Computed values

binary-encounter-Bethe (BEB) theory on G0W0 levels//ωB97X-D3(BJ) gives gaseous SnMe3(iPr) (name: isopropyltrimethyltin) (remark: not checked against measurements) a total cross section for ionization by electron impact at 10 eV of 0.146 Å², a total cross section for ionization by electron impact at 12 eV of 1.09 Å², a total cross section for ionization by electron impact at 15 eV of 3.55 Å², a total cross section for ionization by electron impact at 20 eV of 9.22 Å², a total cross section for ionization by electron impact at 30 eV of 16.9 Å² and a total cross section for ionization by electron impact at 50 eV of 22.6 Å².

binary-encounter-Bethe (BEB) theory on Hartree-Fock orbitals with an ωB97M-V threshold gives gaseous RuBr2 (name: ruthenium dibromide) (remark: not checked against measurements) a total cross section for ionization by electron impact at 10 eV of 0.00367 Å² and a total cross section for ionization by electron impact at 12 eV of 0.453 Å².

binary-encounter-Bethe (BEB) theory on G0W0 levels//ωB97X-D3(BJ) gives gaseous SiCl2(OtBu) (name: (tert-butoxo)dichlorosilicon) (remark: not checked against measurements) a total cross section for ionization by electron impact at 10 eV of 0.140 Å², a total cross section for ionization by electron impact at 12 eV of 0.468 Å², a total cross section for ionization by electron impact at 15 eV of 2.63 Å², a total cross section for ionization by electron impact at 20 eV of 7.81 Å², a total cross section for ionization by electron impact at 30 eV of 15.3 Å² and a total cross section for ionization by electron impact at 50 eV of 21.3 Å².

binary-encounter-Bethe (BEB) theory on G0W0 levels//ωB97X-D3(BJ) predicts that gaseous PMe2(NEtMe) (name: (ethylmethylamino)dimethylphosphine) (remark: not checked against measurements) has a total cross section for ionization by electron impact at 10 eV of 0.561 Å², a total cross section for ionization by electron impact at 12 eV of 1.33 Å², a total cross section for ionization by electron impact at 15 eV of 3.42 Å², a total cross section for ionization by electron impact at 20 eV of 8.40 Å², a total cross section for ionization by electron impact at 30 eV of 15.5 Å² and a total cross section for ionization by electron impact at 50 eV of 21.0 Å².

binary-encounter-Bethe (BEB) theory on G0W0 levels//ωB97X-D3(BJ) gives gaseous AlF(OH) (name: fluoro(hydroxo)aluminium) (remark: not checked against measurements) a total cross section for ionization by electron impact at 10 eV of 0.0971 Å², a total cross section for ionization by electron impact at 12 eV of 0.306 Å², a total cross section for ionization by electron impact at 15 eV of 0.777 Å², a total cross section for ionization by electron impact at 20 eV of 1.98 Å², a total cross section for ionization by electron impact at 30 eV of 3.77 Å² and a total cross section for ionization by electron impact at 50 eV of 5.37 Å².

binary-encounter-Bethe (BEB) theory on G0W0 levels//ωB97X-D3(BJ) predicts that gaseous La(OH)(OiPr)2 (name: hydroxodiisopropoxolanthanum) (remark: not checked against measurements) has a total cross section for ionization by electron impact at 10 eV of 0.272 Å², a total cross section for ionization by electron impact at 12 eV of 1.43 Å², a total cross section for ionization by electron impact at 15 eV of 4.60 Å², a total cross section for ionization by electron impact at 20 eV of 11.1 Å², a total cross section for ionization by electron impact at 30 eV of 20.3 Å² and a total cross section for ionization by electron impact at 50 eV of 28.2 Å².

binary-encounter-Bethe (BEB) theory on G0W0 levels//ωB97X-D3(BJ) predicts that gaseous SnCl2(CO) (name: carbonyldichlorotin) (remark: not checked against measurements) has a total cross section for ionization by electron impact at 10 eV of 0.0112 Å², a total cross section for ionization by electron impact at 12 eV of 0.599 Å², a total cross section for ionization by electron impact at 15 eV of 2.69 Å², a total cross section for ionization by electron impact at 20 eV of 6.03 Å², a total cross section for ionization by electron impact at 30 eV of 10.5 Å² and a total cross section for ionization by electron impact at 50 eV of 13.7 Å².

binary-encounter-Bethe (BEB) theory on G0W0 levels//ωB97X-D3(BJ) predicts that gaseous WOCl3 (name: trichlorooxotungsten) (remark: not checked against measurements) has a total cross section for ionization by electron impact at 10 eV of 0.128 Å², a total cross section for ionization by electron impact at 12 eV of 0.296 Å², a total cross section for ionization by electron impact at 15 eV of 1.84 Å², a total cross section for ionization by electron impact at 20 eV of 5.73 Å², a total cross section for ionization by electron impact at 30 eV of 10.8 Å² and a total cross section for ionization by electron impact at 50 eV of 14.9 Å².

binary-encounter-Bethe (BEB) theory on G0W0 levels//ωB97X-D3(BJ) predicts that gaseous InMe(NH2)2 (name: diamido(methyl)indium) (remark: not checked against measurements) has a total cross section for ionization by electron impact at 10 eV of 0.246 Å², a total cross section for ionization by electron impact at 12 eV of 1.03 Å², a total cross section for ionization by electron impact at 15 eV of 2.49 Å², a total cross section for ionization by electron impact at 20 eV of 5.37 Å², a total cross section for ionization by electron impact at 30 eV of 9.38 Å² and a total cross section for ionization by electron impact at 50 eV of 12.9 Å².

binary-encounter-Bethe (BEB) theory on G0W0 levels//ωB97X-D3(BJ) gives gaseous SnCl2(NEtMe) (name: dichloro(ethylmethylamido)tin) (remark: not checked against measurements) a total cross section for ionization by electron impact at 10 eV of 0.250 Å², a total cross section for ionization by electron impact at 12 eV of 1.38 Å², a total cross section for ionization by electron impact at 15 eV of 4.33 Å², a total cross section for ionization by electron impact at 20 eV of 9.59 Å², a total cross section for ionization by electron impact at 30 eV of 16.7 Å² and a total cross section for ionization by electron impact at 50 eV of 21.9 Å².

binary-encounter-Bethe (BEB) theory on G0W0 levels//ωB97X-D3(BJ) predicts that gaseous IrCl2 (name: iridium dichloride) (remark: not checked against measurements) has a total cross section for ionization by electron impact at 10 eV of 0.00678 Å², a total cross section for ionization by electron impact at 12 eV of 0.353 Å², a total cross section for ionization by electron impact at 15 eV of 2.07 Å², a total cross section for ionization by electron impact at 20 eV of 5.22 Å², a total cross section for ionization by electron impact at 30 eV of 9.18 Å² and a total cross section for ionization by electron impact at 50 eV of 12.2 Å².

binary-encounter-Bethe (BEB) theory on G0W0 levels//ωB97X-D3(BJ) gives gaseous RhMe(CO)2 (name: dicarbonyl(methyl)rhodium) (remark: not checked against measurements) a total cross section for ionization by electron impact at 10 eV of 0.370 Å², a total cross section for ionization by electron impact at 12 eV of 1.38 Å², a total cross section for ionization by electron impact at 15 eV of 2.93 Å², a total cross section for ionization by electron impact at 20 eV of 6.07 Å², a total cross section for ionization by electron impact at 30 eV of 10.9 Å² and a total cross section for ionization by electron impact at 50 eV of 14.9 Å².

binary-encounter-Bethe (BEB) theory on G0W0 levels//ωB97X-D3(BJ) gives gaseous SH(NEt2) (name: (diethylamido)hydridosulfur) (remark: not checked against measurements) a total cross section for ionization by electron impact at 10 eV of 0.235 Å², a total cross section for ionization by electron impact at 12 eV of 0.909 Å², a total cross section for ionization by electron impact at 15 eV of 2.79 Å², a total cross section for ionization by electron impact at 20 eV of 6.91 Å², a total cross section for ionization by electron impact at 30 eV of 12.9 Å² and a total cross section for ionization by electron impact at 50 eV of 17.6 Å².

binary-encounter-Bethe (BEB) theory on G0W0 levels//ωB97X-D3(BJ) predicts that gaseous P(OH)(OiPr)2 (name: hydroxydiisopropoxyphosphine) (remark: not checked against measurements) has a total cross section for ionization by electron impact at 10 eV of 0.0949 Å², a total cross section for ionization by electron impact at 12 eV of 0.559 Å², a total cross section for ionization by electron impact at 15 eV of 2.64 Å², a total cross section for ionization by electron impact at 20 eV of 8.10 Å², a total cross section for ionization by electron impact at 30 eV of 16.5 Å² and a total cross section for ionization by electron impact at 50 eV of 23.8 Å².